First-principles data

r²SCAN predicts that an O atom (bonded to 2 In and 1 Ga; 3.24 Å from the defect) at an O vacancy holding one H (charge -1; as H on metal; the missing O was bonded to 1 In and 2 Ga; nearest metals Ga at 1.5 Å, In at 1.6 Å, Ga at 2.3 Å, Ga at 3.3 Å and Zn at 3.6 Å) in amorphous 1:4:1 indium-gallium-zinc oxide (remark: such values missed their lab check; a learned potential made the glass; metals trap two of the electrons, and in HSE06 such forms are almost never as stable as charge +1) has a ¹⁷O quadrupolar coupling constant C_Q of 5.55 MHz and an EFG tensor asymmetry of 0.27.

r2SCAN+rVV10 predicts that MoO2Cl2 adsorbed on a full inhibitor layer of (dimethylamino)trimethylsilane (bound by SiMe3(NMe2) + H* → SiC3H9* + C2H7N; 3.4 per nm²), less one molecule per cell, on OH-terminated amorphous InGaZnO<sub>4</sub> (6.9 OH nm⁻²) (1.16 nm² cell) (remark: not checked against measurements; one patch of a glass that a learned potential made; the slab has a lower form) has an adsorption energy for molecular (undissociated) adsorption, negative if favorable of -1.41 eV.

rev-vdW-DF2//r2SCAN+rVV10 predicts that the etch step F2(g) → F (on its neighbour Si and a further Si) + F (on the site's own Si), with the surface's Si-Si parted (the first reaction of F2 near the Si-Si back bond of (*Si)3SiH) on Si(111), with one H on each top Si atom (1.15 nm² cell) (remark: not checked against measurements) has a reaction energy from the separated reactants to the product of -4.98 eV.

transition-state theory on HSE06-D3(BJ)//r2SCAN+rVV10 gives the reaction O-H* + MoO2Br2 → O-MoO2Br* + HBr at a full inhibitor layer of acetic acid (bound by AcOH + OH* → C2H3O2* + H2O; 3.4 per nm²), less one molecule per cell, on OH-terminated amorphous SiO<sub>2</sub> (4.1 OH nm⁻²) (1.45 nm² cell, gas at 10 Pa) (remark: not checked against measurements; one patch of a glass that a learned potential made; the slab has a lower form; with estimated vibrations) a lg(r<sub>net</sub> / s⁻¹) per site, competing pathways excluded, T = 250 °C of -0.6, a lg(r<sub>net</sub> / s⁻¹) per site, competing pathways excluded, T = 400 °C of -0.6 and a lg(r<sub>net</sub> / s⁻¹) per site, competing pathways excluded, T = 550 °C of -0.6.

r2SCAN+rVV10 predicts that the reaction [C11H19O2]* + MoO2Cl2 → Cl* + [C11H19O2]MoO2Cl* at a full inhibitor layer of 2,2,6,6-tetramethyl-3,5-heptanedione (enol) (bound by Hthd + OH* → C11H19O2* + H2O; 1.8 per nm²), less one molecule per cell, on amorphous Al2O3 with 7.2 OH per nm² (1.11 nm² cell) (remark: not checked against measurements; one patch of a glass that a learned potential made; the slab has a lower form) has an energy of the transition state with respect to the separated reactants of -0.20 eV and a reaction barrier from the adsorbed state of 1.45 eV.

HSE06 on r2SCAN geometries gives an H atom (of a hydroxyl; nearest O at 0.991 and 1.77 Å; its O has In at 2.17 Å (which has 5 O), In at 2.19 Å (6 O)) at interstitial H (charge +1; as a hydroxyl; nearest metals In at 2.4 Å, In at 2.7 Å, In at 2.8 Å, In at 2.9 Å and In at 3.3 Å) in amorphous indium zinc oxide with an atomic In:Zn ratio of 2:1 (remark: such values missed their lab check, which had only other elements; a learned potential made the glass) a nuclear quadrupole coupling constant C_Q of ²H of 0.221 MHz and an EFG tensor asymmetry of 0.10.

PBEsol gives an individual W atom on the (110) surface of Mo (remark: the same calculation in r2SCAN+rVV10 missed its lab check on metal adatoms) a ΔE<sub>ads</sub> from the free atom (negative = exothermic) of -7.308 eV.

PBEsol predicts that O-deficient orthorhombic Pca2_1 Hf<sub>0.75</sub>Zr<sub>0.25</sub>O<sub>2</sub> with uncompensated vacancies on 6.25% of the O sites (stress-free, one quasi-random Hf24Zr8O60 cell) (remark: not checked against measurements) has a tr(ε^S)/3 (static, relative) of 24.3, an ε<sub>∞</sub> (mean) of 6.41, a long-axis (a) static dielectric constant, strain-clamped of 21.4, a static dielectric tensor component ε<sub>22</sub> at constant strain of 26.6 and an ε<sub>cc</sub>(0) at fixed strain, c being the polar axis of 24.8.

r2SCAN-D4//ωB97X-D3(BJ) gives gaseous GaCl2(NEt2) (name: dichloro(diethylamido)gallium) (remark: not checked against measurements) an adiabatic ionization energy of 7.85 eV, an adiabatic electron affinity of 1.30 eV and a vertical photodetachment energy of the anion of 2.30 eV.

ωB97M-V//PBE0-D3(BJ) gives the gas-phase reaction Si2Cl6 + H2O → Si(SiCl3)Cl2(OH) + HCl a ΔH<sub>rxn</sub> at 298 K of -13.8 kJ mol⁻¹, a ΔG<sub>r</sub> at 298 K and 1 bar of -18 kJ mol⁻¹, a ΔG<sub>r</sub> at 500 K and 1 bar of -21 kJ mol⁻¹ and a ΔG<sub>r</sub> at 700 K and 1 bar of -25 kJ mol⁻¹.

ωB97M-V//r2SCAN+rVV10 gives the reaction Hf(PEt3)* + 4 Cl* → Hf vacancy + HfCl4(PEt3)(g) at a top Hf atom (originally bonded to 4 O and 3 Cl) on chlorinated (-111) facet of m-HfO<sub>2</sub> carrying 9.2 Cl per square nanometre (1.31 nm² cell) (remark: not checked against measurements; a state may be metastable; includes the strain of a crowded layer; may include a rearrangement of the surface) a desorption energy (E<sub>des</sub>) of the etch product of 2.13 eV.

PBE0-D3(BJ)/SMD//B3LYP-D4 gives the wet-etch step in which HCl in water breaks the Ge-O bond of Ge(OH)<sub>2</sub>F-OSiH<sub>3</sub> (cluster model of the oxide formed on SiGe) (3 further explicit waters, etchant at 1 mol/L, its parts already together, associative path) (remark: this method missed its lab check) a Gibbs free energy of the reactant complex relative to the separated reactants at 25 °C of 14.0 kJ mol⁻¹, a Gibbs energy of activation Δ‡G for TS1 measured from the isolated reactants (formation of the Ge-Cl bond, 25 °C) of 20.7 kJ mol⁻¹, a relative free energy ΔG of the adduct IM1 at 25 °C (separated reactants taken as zero) of 4.7 kJ mol⁻¹, a second-intermediate free energy referenced to the free reactants (adduct, 25 °C) of 22.2 kJ mol⁻¹, a ΔG(separated reactants → Ge-O cleavage TS3) at 25 °C of 32.1 kJ mol⁻¹ and a Gibbs free energy change from the separated reactants to the product complex at 25 °C of 15.3 kJ mol⁻¹.